Calculated properties

diffusion of the pair of substitutional W and a vacancy on Ni sites along the (110) twin boundary in MnP-type NiSi by RPBE (remark: not checked against measurements) => E_segr vs the same defect in bulk NiSi (<0 = bound) -0.87 eV